We ran DFT (r2SCAN) on an O atom (neighbours Ga at 1.77 Å (which has 4 O), Ga at 1.78 Å (4 O); 3.11 Å from the defect) at interstitial H (charge -1; as H on metal; nearest metals Ga at 1.5 Å, In at 2.5 Å, Ga at 2.8 Å, Ga at 2.9 Å and Ga at 3.2 Å) in amorphous In-Ga oxide (In:Ga = 1:5) (remark: such values missed their lab check; a learned potential made the glass; usually not the lowest form at this charge) and found that its ¹⁷O quadrupole coupling constant (C_Q) is -6.20 MHz and its EFG tensor asymmetry is 0.46.